Calculations on CaNiCu4 [P-6m2] with GAM yield a D(E) averaged from about 0.4 eV below to about 0.4 eV above EF of 0.424 states/eV per atom.

With HSE06, we obtain for the point defect Ag_Mg in MgZr3Ti2 [P4/mmm] (sublattice concentration 1/4) a D(E) averaged from about 0.4 eV below to about 0.4 eV above EF of 0.845 states/eV per atom.

With PBEsol, we obtain for the point defect P_Se (next to 1 Nb and 2 Ti) in a sheet of Nb2TiSe6 (sublattice concentration 1/18) a D(E) averaged from about 0.4 eV below to about 0.4 eV above EF of 0.489 states/eV per atom.

With HSE06, we obtain for the point defect V_Ga^{0} (next to 4 Au and 8 Rh) in FeRh4AuGa2 [P4/mmm] (32-site supercell) a D(E) averaged from about 0.4 eV below to about 0.4 eV above EF of 0.402 states/eV per atom, a spin polarization near the Fermi level of -27.32 % and a maximum site-projected spin moment of 3.641 Bohr magnetons.

Calculations on NbMoRuC [P-6m2] with mBEEF yield a D(E) averaged from about 0.4 eV below to about 0.4 eV above EF of 0.592 states/eV per atom.

Calculations on KV2Cl6 [P-31m] with MS-PBEl yield a D(E) averaged from about 0.4 eV below to about 0.4 eV above EF of 0.381 states/eV per atom, a spin polarization near the Fermi level of 100 % and a maximum site-projected spin moment of 2.306 Bohr magnetons.

Calculations on Zr2Te [C2/m] with LDA yield a D(E) averaged from about 0.4 eV below to about 0.4 eV above EF of 0.843 states/eV per atom.

Calculations on Nb substituting for Ta (site 2 of 3) in Li2Ta3N5 [C2/m] (5.56% Nb) with r2SCAN yield a D(E) averaged from about 0.4 eV below to about 0.4 eV above EF of 0.132 states/eV per atom.

With HSE06, we obtain for a neutral H interstitial in Mg2Tl [P31m] (54-atom cell) a D(E) averaged from about 0.4 eV below to about 0.4 eV above EF of 0.306 states/eV per atom.

Calculations on a neutral Al-on-Cr antisite in CrAl [Imma] (36-atom cell) with PBEsol yield a D(E) averaged from about 0.4 eV below to about 0.4 eV above EF of 0.748 states/eV per atom, a spin polarization near the Fermi level of -2.35 %, a total spin magnetic moment of the cell of 1.23 Bohr magnetons and a maximum site-projected spin moment of 0.807 Bohr magnetons.

Calculations on the point defect In_Ag in Y2CrAgC [P4/mmm] (sublattice concentration 1/6) with r2SCAN yield a D(E) averaged from about 0.4 eV below to about 0.4 eV above EF of 0.375 states/eV per atom, a spin polarization near the Fermi level of -3.01 %, a total spin magnetic moment of the cell of 15.42 Bohr magnetons and a maximum site-projected spin moment of 2.608 Bohr magnetons.

With PBEsol, we obtain for Y3GaO [Cmcm] a D(E) averaged from about 0.4 eV below to about 0.4 eV above EF of 0.738 states/eV per atom.